First-principles data

According to r²SCAN+rVV10, a sheet of CdBr2 (space group R-3m) (3 layers) has an average electron effective mass of 0.30 m_0.
According to r²SCAN, AuBa2S2Cl (space group C2/m, No. 12) (remark: doubtful: the cells may differ in a second way, such as a distortion that only some of them made, so their differences needn't come from the stated change) has an average electron effective mass of 1.02 m_0.
According to r²SCAN+D3(BJ), an isolated sheet of P2S3 (diphosphorus trisulfide) (space group Pmn21, No. 31) (2 layers) has an average electron effective mass of 1.14 m_0.
At the HISS level, CoS2O6F2 (space group P-3) shows an average electron effective mass of 6.71 m_0.